| compound | system | method | remark | result |
|---|---|---|---|---|
| Cu_W substitutional defect in amorphous W39Si23N38 | averaged over sites | PBEsol on r2SCAN geometries | not checked against measurements; a learned potential made the glass; some hops differ from the host atom's; only 2 sites gave a value; sites were chosen for an easy hop of the host's atom | impurity–vacancy binding energy with a neighboring V_W (positive values mean attraction) 0.47 eV; ΔEa vs W self-diffusion, vacancy hop (barrier difference − binding) -0.86 eV |
| Zr on W's site in amorphous W36Si14N50 | mean over sites | PBEsol on r2SCAN geometries | not checked against measurements; a learned potential made the glass; only 2 sites gave a value; sites were chosen for an easy hop of the host's atom | impurity–vacancy binding energy with a neighboring V_W (positive values mean attraction) 0.55 eV; ΔEa vs W self-diffusion, vacancy hop (barrier difference − binding) -0.97 eV |
| B_W substitutional defect in amorphous W4N | averaged over sites | PBEsol on r2SCAN geometries | not checked against measurements; a learned potential made the glass; some hops don't start from their lowest state; sites were chosen for an easy hop of the host's atom | impurity–vacancy binding energy with a neighboring V_W (positive values mean attraction) -0.41 eV; vacancy-mediated migration barrier into an adjacent W vacancy 0.59 eV; ΔEa vs W self-diffusion, vacancy hop (barrier difference − binding) 0.03 eV |
| W-site V in amorphous Ru46W28N26 | averaged over sites | DFT-r2SCAN | not checked against measurements; a learned potential made the glass; only 2 sites gave a value; sites were chosen for an easy hop of the host's atom | impurity–vacancy binding energy with a neighboring V_W (positive values mean attraction) -0.03 eV; vacancy-mediated migration barrier into an adjacent W vacancy 0.72 eV; ΔEa vs W self-diffusion, vacancy hop (barrier difference − binding) -0.54 eV |